First-principles data

HSE06 on r2SCAN+rVV10 geometries gives a free-standing (001) film of 6 cation layers cut from tetragonal (P42/nmc) HfO2 (indexed on a 3.6 × 3.6 × 5.2 Å cell, with 3 H2O taken up on each face per 25 Å² cell) (remark: not checked against measurements; the film left that phase as it relaxed, and what it became depends on the search) a surface excess energy per unit area relative to the parent crystal and gaseous H$_{2}$O at 0 K, averaged over both sides of -0.673 J/m^2 and a relative energy ΔE taking the bulk m-phase (P21/c) and isolated H$_{2}$O at 0 K as zero of -23.3 meV per cation. one-shot HSE06 on r2SCAN+rVV10 orbitals and geometries predicts that a free-standing (100) film of 8 cation layers cut from tetragonal (P42/nmc) ZrO2 (indexed on a 3.6 × 3.6 × 5.2 Å cell, in-plane lattice relaxed, with areas as cut, bare) (remark: not checked against measurements; the film left that phase as it relaxed, and what it became depends on the search) has a surface excess energy per unit area relative to the parent crystal, averaged over both sides of 0.753 J/m^2 and a ΔE$_{tot}$ w.r.t. the bulk P21/c phase of 316.6 meV per cation.